First-principles data

We ran GGA-PBEsol on Pd3Fe2Mn [P4/mmm, #123] (keeping the MnFe2Co3 lattice) and found that its lowest optical phonon frequency at Γ (imaginary shown as negative) is 139.6 cm⁻¹. When LiCsGeF6 [P312, #149] (biaxial ε∥ = +3%, (0001) plane) is calculated with r2SCAN+rVV10, the cell volume per atom is 16.9 A^3/atom. When BAl4AsSb4 [R3m, #160] is calculated with r2SCAN+SOC, the DOS near EF (about ±0.2 eV) is 0.051 states/eV per atom. We ran AM05 on VTaZn3O8 [Cmc21, #36] and found that its hole eff. mass (directional harmonic avg.) is 1.833 m_0. When α-Ge3N4 is calculated with r²SCAN, the cell volume per atom is 12.4 A^3/atom. When PdBaO3 [C2/m, #12] is calculated with LDA (remark: doubtful), the hole eff. mass (directional harmonic avg.) is 2.178 m_0. We ran GGA-PBEsol on Zn2Pb3Se2Te3 [R3m, #160] (keeping the Hg3Zn2Se2Te3 lattice) (remark: doubtful: this method may have relaxed the cell to another structure than the given one) and found that its lowest optical phonon frequency at Γ (imaginary shown as negative) is -38.98 cm⁻¹. When Na3Ta2BiO9 [P-3m1] is calculated with HSE06, the density ρ is 6.852 g cm⁻³, the average nearest-neighbor distance ⟨dNN⟩ is 2.135 Å, the lattice parameter a is 5.633 Å, the c-axis length is 6.913 Å and the mean Na-site bond distance (CN = 12) is 2.819 Å. We ran TPSS on TaTiNb4Si4 [P4/m] (+1% biaxial strain in the (001) plane) and found that its DOS near EF (about ±0.2 eV) is 0.562 states/eV per atom. We ran HISS+SOC on Zn4MgSe2Te3 [I-4m2, #119] (+2.4% [001] uniaxial strain, lateral dimensions fixed) and found that its calculated band gap is 2.01 eV. When AuSrO2 [P4/mmm, #123] is calculated with r²SCAN, the cell volume per atom is 15.2 A^3/atom. We ran AM05+SOC on LaAlSi [P-6m2] (on the lattice of LaAlGe) and found that its calculated band gap is 0.00 eV.